Calculated properties

formula, symmetry, theory, remark, result
Ta4Nb5Pd, "P4/mmm, No. 123", r²SCAN, -, field gradient Vzz (Pd) -8.23 ×10²¹ V/m²; field gradient's asymmetry (Pd) 0.00; quadrupole coupling size (Pd) 131 MHz; highest NQR line (Pd) 39.4 MHz
Cs4Mn3F10, "I4/mmm, No. 139", r2SCAN+U, -, electron effective mass 0.46 m_e
AgBiOTe, "P4/nmm, No. 129", r²SCAN, -, mean Bader charge (Ag) 0.17 e; mean Bader charge (Bi) 1.67 e; mean Bader charge (O) -1.23 e; mean Bader charge (Te) -0.61 e
Ba6AgO2, "C2/c, No. 15", r2SCAN+rVV10, -, "electrons per atom (filled shells, Ba 5p) 5.9; band centre from the Fermi level (filled shells, Ba 5p) -14.32 eV; electrons per atom (filled shells, Ag 4d) 9.9; band centre from the Fermi level (filled shells, Ag 4d) -4.93 eV; electrons per atom (filled shells, O 2p) 5.3; band centre from the Fermi level (filled shells, O 2p) -3.88 eV"
Na3InPa2Te6, "C2/m, No. 12", r2SCAN+rVV10, -, nearest neighbours (Pa–Te) 2.94 Å; nearest neighbours (Na–Te) 3.17 Å; nearest neighbours (In–Te) 3.28 Å
Na2CePuBr8, P2/m, r2SCAN+U, -, "electrons per atom (filled shells, Br 4p) 5.4; band centre from the valence band top (filled shells, Br 4p) -2.18 eV"
Bi2InS4F, "C2/m, No. 12", r²SCAN, -, volume 23 Å³/atom
ScRu2Si2, "I4/mmm, No. 139", r²SCAN, -, bulk modulus 175 GPa
Y2Pt4GaGe3, P-4m2, r²SCAN, "metallic, and in good metals electrons carry most of the heat", bulk over shear modulus 7.32; longitudinal sound speed 3.92 km/s; transverse sound speed 1.33 km/s; mean sound speed 1.51 km/s; Debye temperature 171 K; minimum lattice thermal conductivity 0.53 W/(m K)
AgCO2, "P2_1/c, No. 14", r²SCAN, -, "electrons per atom (filled shells, Ag 4d) 9.9; band centre from the valence band top (filled shells, Ag 4d) -1.90 eV; electrons per atom (filled shells, C 2p) 1.9; band centre from the valence band top (filled shells, C 2p) -7.37 eV; electrons per atom (filled shells, O 2p) 4.7; band centre from the valence band top (filled shells, O 2p) -4.52 eV"
Na2CaP4O12, "P4/nbm, No. 125", r²SCAN, -, quadrupole coupling size (Ca) 0.515 MHz; highest NQR line (Ca) 0.110 MHz; field gradient Vzz (P) -8.22 ×10²¹ V/m²; field gradient's asymmetry (P) 0.60
Ag5GeO4, "P2_1/c, No. 14", r²SCAN, -, nearest neighbours (Ge–O) 1.76 Å; nearest neighbours (Ag–O) 2.22 Å